Computed values

orthorhombic Zr-Zn-Sn compound Zr6Zn5Sn in Immm
functional: r²SCAN
DOS at E_F: 0.71 per eV per atom

monoclinic La-Pd-Zn compound La3PdZn in C2/m
functional: r²SCAN
5d orbital population per La atom (occupied states): 2.4
mean energy of the filled lanthanum 5d states measured from the Fermi level: -1.51 eV
4f orbital population per La atom (occupied states): 0.2
mean energy of the filled lanthanum 4f states measured from the Fermi level: -1.35 eV
4d orbital population per Pd atom (occupied states): 9.2
mean energy of the filled palladium 4d states measured from the Fermi level: -3.45 eV

LiNbO3-type ZnTiO3 in R3c
functional: r²SCAN shifted to the HSE06 gap
lowest photon energy with direct absorption coefficient α_dir ≥ 1 μm⁻¹: 4.66 eV
theoretical absorption onset relative to the band gap: 0.09 eV
lowest photon energy with direct absorption coefficient α_dir ≥ 10 μm⁻¹: 4.82 eV
direct absorption coefficient at 589 nm: 0.00 per μm
theoretical maximum power conversion efficiency of a 0.5 μm thick solar cell from direct absorption: 0.0 %

monoclinic La(OH)2I in P21/m
functional: r²SCAN
theoretical lowest direct energy gap with spin–orbit effects: 3.07 eV

huntite-type GdGa3(BO3)4
functional: r²SCAN
formation energy per atom: -2.58 eV atom⁻¹

rhombohedral Li4Y3SbSe8 in R-3m
functional: r²SCAN
average Li Bader charge: 0.91 e
average Y Bader charge: 1.96 e
average Sb Bader charge: 1.10 e
average Se Bader charge: -1.33 e

Rb2SnTe2 in Cmc21
functional: r²SCAN+rVV10
energy above the hull (EAH): 61 meV/atom
cohesive energy per atom: 2.91 eV atom⁻¹
ρ: 4.37 g/cm3
E_form (SOC): -0.878 eV atom⁻¹

Ag8BiSe6 in R-3
functional: r²SCAN
first-neighbor distance r(Ag–Se): 2.63 angstrom
first-neighbor distance r(Bi–Se): 2.96 angstrom

tetragonal barium indium antimonide Ba5In2Sb in I4/mcm
functional: r²SCAN
average Ba Bader charge: 1.05 e
average In Bader charge: -1.58 e
average Sb Bader charge: -2.03 e

Tb3Rh3Ga8 in Immm
functional: r²SCAN
reflectance at a wavelength of 450 nm: 51 %
reflectance at a wavelength of 550 nm: 51 %
reflectance at a wavelength of 633 nm: 53 %
reflectance at a wavelength of 650 nm: 53 %

monoclinic Pd-Cu-Ga compound Pd8Cu2Ga in C2/m
functional: r²SCAN
first-neighbor distance r(Pd–Cu): 2.62 angstrom
first-neighbor distance r(Pd–Ga): 2.65 angstrom

triclinic C14H11NO2 in P-1
functional: r²SCAN+rVV10
single-crystal elastic constant C44: 13.9 GPa
single-crystal elastic constant C55: 12.2 GPa
single-crystal elastic constant C66: 10.0 GPa
single-crystal elastic constant C14: -1.7 GPa
single-crystal elastic constant C15: 7.1 GPa
single-crystal elastic constant C16: -2.6 GPa